Calculated properties

La₂Ni₄AlGe₃ (P-4m2) | r2SCAN | La 5d partial density of states at the Fermi level per eV per La atom 0.77 | La 4f partial density of states at the Fermi level per eV per La atom 0.077 | Ni 3d partial density of states at the Fermi level per eV per Ni atom 0.68 | Al 3p partial density of states at the Fermi level per eV per Al atom 0.54 | Ge 4s partial density of states at the Fermi level per eV per Ge atom 0.024 | Ge 4p partial density of states at the Fermi level per eV per Ge atom 0.46
YPd6As4 (P-6m2) | r2SCAN | Y 4d partial density of states at the Fermi level per eV per Y atom 0.39 | Pd 4d partial density of states at the Fermi level per eV per Pd atom 0.29 | As 4s partial density of states at the Fermi level per eV per As atom 0.089 | As 4p partial density of states at the Fermi level per eV per As atom 0.39
Sc3AlB4 (Pmmm) | r2SCAN | Sc 3d partial density of states at the Fermi level per eV per Sc atom 0.46 | Al 3p partial density of states at the Fermi level per eV per Al atom 0.11 | B 2p partial density of states at the Fermi level per eV per B atom 0.12
La₂PdAgZn₄ (Amm2) | r2SCAN | La 5d partial density of states at the Fermi level per eV per La atom 0.87 | La 4f partial density of states at the Fermi level per eV per La atom 0.12 | Pd 4d partial density of states at the Fermi level per eV per Pd atom 0.12 | Ag 4d partial density of states at the Fermi level per eV per Ag atom 0.035 | Zn 3d partial density of states at the Fermi level per eV per Zn atom 0.008
La₃Ga₂ (P4/mbm) | r2SCAN | La 5d partial density of states at the Fermi level per eV per La atom 0.95 | La 4f partial density of states at the Fermi level per eV per La atom 0.092 | Ga 4s partial density of states at the Fermi level per eV per Ga atom 0.016 | Ga 4p partial density of states at the Fermi level per eV per Ga atom 0.57
AuSn₃As (C2/m) | r2SCAN+rVV10 | Au 5d partial density of states at the Fermi level per eV per Au atom 0.098 | Sn 5s partial density of states at the Fermi level per eV per Sn atom 0.084 | Sn 5p partial density of states at the Fermi level per eV per Sn atom 0.40 | As 4s partial density of states at the Fermi level per eV per As atom 0.056 | As 4p partial density of states at the Fermi level per eV per As atom 0.16
TiMn₂P₁₂ (C2/c) | r2SCAN | Ti 3d partial density of states at the Fermi level per eV per Ti atom 0.94 | Mn 3d partial density of states at the Fermi level per eV per Mn atom 0.16 | P 3p partial density of states at the Fermi level per eV per P atom 0.030
DyMn6Ge6 (P6/mmm) | r2SCAN | Dy 5d partial density of states at the Fermi level per eV per Dy atom 0.24 | Mn 3d partial density of states at the Fermi level per eV per Mn atom 0.38 | Ge 4s partial density of states at the Fermi level per eV per Ge atom 0.007 | Ge 4p partial density of states at the Fermi level per eV per Ge atom 0.098